DFT results

Formula & Space group & Case & experimental value & Method & Remark & Result \\
\hline
trigonal ordered AlAs₀.₅Sb₀.₅ & #156 & - & - & DFT-PBEsol & - & bulk modulus 61 GPa \\
TaNi & P4/mmm & - & - & MS0 & - & average DOS within approximately ±0.2 eV of the Fermi level 0.902 states/eV per atom; average Fermi velocity 4.497 10⁵ m/s \\
rhombohedral K₃Sc₂AlSb₃H₃ & #146 & - & - & DFT-r2SCAN & - & static k value 10 \\
monoclinic Rh₂AlSi₂ & #12 & - & - & DFT-PBEsol & - & volume 14 Å3/atom \\
Ca4S3Se & Pm-3m & - & - & DFT-PBEsol & - & volume 23 Å3/atom \\
orthorhombic ZnPb₂Sn₂Te₅ & #44 & - & - & DFT-HSE06 & - & average DOS within approximately ±0.2 eV of the Fermi level 0.046 states/eV per atom \\
rhombohedral ordered AlP₀.₂Sb₀.₈ & #160 & - & - & rMS-RPBEl & doubtful: it includes the strain energy of another functional's geometry & formation enthalpy -0.2 eV/atom \\
monoclinic BaAg₂SnS₂Se₂ & #5 & +2% biaxial strain in the (001) plane & - & DFT-r2SCAN & - & volume 28 Å3/atom \\
3R-tungsten(IV) sulfide & - & +4.5% biaxial strain in the (0001) plane & unstrained WS2 (3R, R3m): optical gap = 2.07 eV & r²SCAN+rVV10 & - & computed VBM–CBM gap 0.3 eV \\
tetragonal HfIrRhIn & #119 & - & - & DFT-PBEsol & doubtful & basal-plane Drude plasma energy ħω_p 1.918 eV \\
BeO & I4/m & - & BeO (hexagonal, P63mc): refractive index = 1.719 (293 K); BeO (wurtzite, P63mc): exciton binding energy = 175 meV & HSE06+BSE & - & binding energy of the lowest Q = 0 exciton 0.783 eV; optical gap (lowest bright exciton) 7.577 eV; real part of the complex refractive index at 589 nm with excitonic effects 1.700 \\
orthorhombic AlBAsSb & #25 & -1% biaxial strain in the (001) plane & - & DFT-r2SCAN & - & unit-cell parameter a 3.772 angstrom; cell parameter along the b axis 3.820 angstrom; lattice parameter c 5.705 angstrom; mass density 4.736 g/cm^3; mean nearest-neighbour (NN) spacing 2.287 angstrom; minimum distance from As to its nearest neighbors 2.209 angstrom \\